Simulation summary

When NiRhAs (P4/nmm) is calculated with DFT (r2SCAN), the resistivity rise at 300 K is 0.36 % per K, the resistivity at 77 K is 2.3 μΩ cm, the resistivity of 8nm wire along best of three axes at 300 K is 51 μΩ cm, the current weighted mean free path at 300 K is 22 nm, the Drude lifetime at 300 K is 33 fs and the electronic thermal conductivity by Wiedemann Franz at 300 K is 54 W/(m K).
We ran DFT (r2SCAN) on BaIr2P2 (I4/mmm) and found that its resistivity rise at 300 K is 0.37 % per K, its resistivity at 77 K is 6.1 μΩ cm, its resistivity of 8nm wire along best of three axes at 300 K is 52 μΩ cm, its current weighted mean free path at 300 K is 4.4 nm, its Drude lifetime at 300 K is 7.0 fs and its electronic thermal conductivity by Wiedemann Franz at 300 K is 20 W/(m K).